calcium scandium silicide (CaScSi) (space group I4/mmm) by r²SCAN => mass per unit volume 2.57 g cm⁻³, cohesive energy E$_c$ 4.18 eV per atom, DOS at the Fermi level 0.433 per eV per atom
Ca2SbI (space group R-3m) by r2SCAN+rVV10 => mass per unit volume 3.98 g cm⁻³, E$_{hull}$ (compound itself excluded from the hull) 14 meV/atom, cohesive energy E$_c$ 3.64 eV per atom
F$_3$OTa (space group Cmcm) by r2SCAN+rVV10 => mass per unit volume 6.60 g cm⁻³, E$_{hull}$ (compound itself excluded from the hull) -46 meV/atom, cohesive energy E$_c$ 6.21 eV per atom
rock-salt HgTe (space group Fm-3m) by PBE => mass per unit volume 9.41 g cm⁻³, E$_{hull}$ (compound itself excluded from the hull) 154 meV/atom, cohesive energy E$_c$ 1.31 eV per atom, DOS at the Fermi level 0.67 per eV per atom; vs measured: HgTe (F-43m): cohesive energy 1.65 eV per atom; HgTe (coloradoite, F-43m): density 8.07 g/cm³ (natural mineral)